4H-SiC, interstitial Si, in its lowest form at each charge by r2SCAN (remark: not checked against measurements) => min eig(P_ij), elastic dipole tensor, q = -2, E_F − E_VBM = 0 (positive for expansion) 16.8 eV, intermediate principal double-force moment of the defect (elastic dipole, positive = expansive), charge -2, Fermi level at the top of the valence band 27.7 eV, largest principal elastic dipole component, q = -2, Fermi level referenced to and set at the VBM (positive sign for lattice dilation) 46.1 eV
gaseous TaCl4(NMe3), name: tetrachloro(trimethylamine)tantalum by ωB97M-V//ωB97X-D3(BJ) (remark: not checked against measurements) => AEA 1.60 eV
Si30B8O72 glass (a borosilicate with cation ratio B:Si = 4:15), reaction Si-O + HF → Si-F + H-O of one molecule with one Si-O bond, at one 1.62 Å bond picked for a low transition state, with the attacked Si bonded to 4 O, and the leaving O to 2 Si at an angle of 130° to the bond by PBE0-D3(BJ) on r²SCAN+rVV10 geometries (remark: the same calculation in r2SCAN+rVV10 missed its lab check on reaction energies; the glass is a bond-switching model; the attacked bond doesn't fully break) => Δ_rE relative to the infinitely separated molecule and glass, negative if exoergic 0.32 eV
interstitial H in loosely packed, low-density amorphous InGaZnO4 (5.53 g/cm³), charge -1, as a hydroxyl whose O is bonded to In at 2.20 Å, In at 2.38 Å, In at 2.50 Å, with the next O 1.77 Å from H by r2SCAN (remark: a learned potential made the glass; this method's wavenumbers just missed their lab check) => O-H stretching mode frequency (harmonic) 3369 cm^-1, O–H bond distance 0.982 Å, net Bader charge of H 0.60 e
amorphous HfO2 with 6.7 OH per nm², reaction C6H5S* + H2O → PhSH + OH* at a full inhibitor layer of benzenethiol (bound by PhSH + OH* → C6H5S* + H2O; 4.2 per nm²), 1.19 nm² cell, gas at 10 Pa by transition-state theory on rev-vdW-DF2//r²SCAN+rVV10 (remark: r2SCAN+rVV10 missed its lab check on layers' densities and losses; a higher saddle may lie on the way; an unconfirmed saddle; one patch of a glass that a learned potential made; the loss may only thin the layer; the top comes before the co-reactant splits; with estimated vibrations) => base-10 logarithm of the per-site net rate in s⁻¹ at 150 °C, assuming no competing reactions -1.6, base-10 logarithm of the per-site net rate in s⁻¹ at 250 °C, assuming no competing reactions -0.7, base-10 logarithm of the per-site net rate in s⁻¹ at 350 °C, assuming no competing reactions 0.0, base-10 logarithm of the per-site net rate in s⁻¹ at 450 °C, assuming no competing reactions 0.5
VN(001)/wz-AlN(0001)/VN(001) stack in short circuit, 8 cation planes thick, rock-salt VN strained to fit the film, abrupt single-domain model by r²SCAN+rVV10 (remark: not checked against measurements; the electrode is strained by up to 7.3%; an electrode reconstructed) => P_z(mid-film structure) − P_z(layered hexagonal) at zero field 135.4 μC cm⁻², out-of-plane strain ε_zz in the middle of the film (vs. bulk at the same in-plane lattice constants) 0.0 %
interstitial O2 in a-InGaZnO with In:Ga:Zn = 1:3:6, at a site beside a void where it rests at charge 0 as a triplet O2 molecule, with O bonded to no metal, and O bonded to Zn at 2.43 Å by HSE06 (relaxed in HSE06) (remark: a learned potential made the glass; not checked against measurements, and a related check on crystals missed; one site in one model) => correlation energy U 0.17 eV
single C atom on freestanding 1L h-BN with one V_B defect by r²SCAN+rVV10 (remark: r2SCAN+rVV10 missed the one such barrier measured) => E_TS for permeation (relative to the free atom) -13.22 eV
free-standing brookite TiO2(100) slab with 6 cation layers, indexed on a 9.2 × 5.4 × 5.1 Å cell, with 4 H2O taken up on each face per 28 Å² cell by one-shot HSE06 on r²SCAN+rVV10 orbitals and geometries (remark: not checked against measurements; these methods wrongly put other TiO2 phases below rutile) => 0 K formation energy E_f relative to bulk rutile (P42/mnm) and H2O(g) -254.7 meV per cation, bulk energy difference ΔE (parent crystal minus P42/mnm rutile) -42.7 meV per cation
OH-terminated α-cristobalite SiO2(101) with 4.9 single Si-OH groups per nm², band of the umbrella of CH3 bonded to In (2 modes per cell) at the reacting site after the step O-H* + InMe3 → O-InMe2* + CH4, 1.6 nm² cell by PBEsol (remark: such values missed their lab check in r2SCAN+rVV10; the product may have lower forms) => harmonic vibrational frequency (intensity-weighted average) 1141 cm^-1
gaseous SO2F2, name: sulfuryl fluoride by r²SCAN-D4//ωB97X-D3(BJ) (remark: this method's mean absolute error is over its lab check's limit) => AEA 1.46 eV
gas-phase silylation Ir(CH2CHCHCH2)Cp + SiH4 → Ir(CH2CHCHCH2)(SiH3) + CpH by r²SCAN-D4//ωB97X-D3(BJ) (remark: not checked against measurements) => 298 K enthalpy of the transition structure for elementary step 1 of 2 on the singlet PES relative to infinitely separated reactants 98.6 kJ mol⁻¹
SiO2 on the (001) surface of Si0.75Ge0.25 constrained in plane to the silicon lattice, mean line of the regular O atoms inside the amorphous SiO2 in a stack by r²SCAN ΔSCF on HSE06 geometries (remark: one small model of the interface; the alloy is an ordered stand-in) => E_B(O 1s) vs. Si0.75Ge0.25 VBM, calibrated on one measured line 532.88 eV
wurtzite AlN (space group P63mc), vacancy of Al next to a vacancy of N, charge -1, spin 1/2, about Cs symmetry, nucleus: Al with 4 N at 1.88 to 1.90 Å, 3.02 Å from the atom with the most spin, mean of 2 alike by HSE06 (remark: the isotropic part lacks core polarization) => a_iso(²⁷Al) 5.97 MHz, b(²⁷Al) = (A_∥ − A_iso)/2 0.47 MHz
C1 Ta1 (space group Fm-3m, #225), Ge diffusing interstitially by r2SCAN => Bader charge on Ge in the most stable configuration -0.66 e, magnetic moment of Ge in the lowest-energy state 0.0 μB, relaxation volume Ω_rel of the lowest-energy state 22.2 Å3, d_min(Ge-C) in the lowest-energy configuration 1.93 Å, d_min(Ge-Ta) in the lowest-energy configuration 2.46 Å
Ca1 Cu2 Ge2 (space group I4/mmm, #139) by r²SCAN + Boltzmann transport (remark: this method missed its lab check) => λ_a at 295 K, electron mean free path from (ρλ)_a/ρ_ph,a 12.3 nm, phonon-limited electron mean free path at 295 K along the c axis, calculated as ρλ divided by the phonon-limited resistivity 13.4 nm, λ_e along a (current-weighted, T = 295 K) 12.9 nm, electron mean free path along [001], weighted by contribution to the current, at 295 K 13.5 nm